DFT results

HSE06 ΔSCF on r²SCAN+rVV10 geometries predicts that a surface Al atom (bonded to 3 O, and to O of the adsorbate; 0.3 Å above the adsorbate-free surface's top heavy atom) beside intact adsorbed H2O2 on bare α-Al2O3(0001) (coverage 0.73 per nm²) (remark: its calibration, in a metal, may not carry over) has a core-level Al 2p3/2 binding energy (from the vacuum level of the adsorbate-free surface, calibrated to one measured line) of 78.79 eV.